r2SCAN+U+rVV10 predicts that Ag2CuMnCl6 (#146) has a volume per atom of 21.8 A^3/atom.